Calculated properties

| crystal | symmetry | case | functional | remark | result |
|---|---|---|---|---|---|
| MnP-type IrSi | - | - | vdW-DF3-opt1 | - | density of states within about 0.4 eV of the Fermi energy 0.448 states/eV per atom |
| HfNbSeSTe2 | P3m1 | 2 + 2 superlattice | rVV10 | - | density of states within about 0.4 eV of the Fermi energy 0.500 states/eV per atom; isotropic shear modulus μ (Hill approximation) 21.82 GPa; E_Hill 54.16 GPa; single-crystal elastic constant C11 95.42 GPa; single-crystal elastic constant C12 21.26 GPa; single-crystal elastic constant C13 13.70 GPa |
| ordered AgZnIn0.5Ga0.5 | Pm | - | LDA | - | density of states within about 0.4 eV of the Fermi energy 0.297 states/eV per atom |
| PdAuSn8 | C222 | 1 + 1 superlattice | GGA-PBEsol | - | density of states within about 0.4 eV of the Fermi energy 0.398 states/eV per atom |
| Mo-Ni-Pt compound Mo2Ni3Pt3 | R-3m | 2 + 2 superlattice | SCAN+rVV10 | - | density of states within about 0.4 eV of the Fermi energy 1.203 states/eV per atom |
| CrCo2In | Fm-3m | - | WC | - | density of states within about 0.4 eV of the Fermi energy 1.163 states/eV per atom; spin polarization near EF 65.12 %; maximum site-projected spin moment 1.706 μB; magnetocrystalline anisotropy energy (MAE, easy axis positive) 0.000 meV atom⁻¹; magnetocrystalline anisotropy energy per unit volume (positive values favor an easy axis) 0.000 MJ/m³; orbital contribution to the magnetic moment of the most magnetic element 0.009 μB |
| Nb5RuGe2 (niobium ruthenium germanide) | P-4m2 | - | HSE | - | density of states within about 0.4 eV of the Fermi energy 0.369 states/eV per atom |
| Mn-Rh compound MnRh5 | Cmmm | - | WC | - | density of states within about 0.4 eV of the Fermi energy 1.179 states/eV per atom; spin polarization near EF 24.98 %; maximum site-projected spin moment 2.696 μB |
| Zr2Ta2SeSTe6 | P3m1 | 1 + 1 superlattice | rev-vdW-DF2 | - | density of states within about 0.4 eV of the Fermi energy 0.465 states/eV per atom |
| Mn2FeIr2CoAlGa | Pmm2 | 1 + 1 superlattice | r²SCAN+rVV10 | doubtful: the cells may differ in a second way, such as a distortion that only some of them made, so their differences needn't come from the stated change | density of states within about 0.4 eV of the Fermi energy 0.494 states/eV per atom; spin polarization near EF 7.19 % |
| marcasite-type OsN2 | - | - | MS-B86bl | - | density of states within about 0.4 eV of the Fermi energy 0.334 states/eV per atom |
| Os-Mn-Co-Sn compound Os2MnCoSn8 | P422 | 1 + 1 superlattice | GGA-PBEsol | - | density of states within about 0.4 eV of the Fermi energy 0.614 states/eV per atom; spin polarization near EF -17.82 %; maximum site-projected spin moment 2.778 μB |
| Fe4Co2SiGe | Pmn21 | 2 + 2 superlattice | GGA-PBEsol | - | density of states within about 0.4 eV of the Fermi energy 0.615 states/eV per atom; spin polarization near EF 1.24 %; maximum site-projected spin moment 2.615 μB |
| MgLaNdCoCd | Pmmm | 1 + 1 superlattice | GGA-PBEsol | - | density of states within about 0.4 eV of the Fermi energy 1.827 states/eV per atom; spin polarization near EF 59.72 %; maximum site-projected spin moment 3.075 μB |
| MnAsTe2 | R-3m | 1 + 1 superlattice | HSE | - | density of states within about 0.4 eV of the Fermi energy 0.515 states/eV per atom; spin polarization near EF -28.11 %; maximum site-projected spin moment 4.370 μB |
| Au2MnRhS4 (gold manganese rhodium sulfide) | P2 | 1 + 1 superlattice | GGA-PBEsol | - | density of states within about 0.4 eV of the Fermi energy 0.413 states/eV per atom; spin polarization near EF -64.32 %; maximum site-projected spin moment 1.974 μB |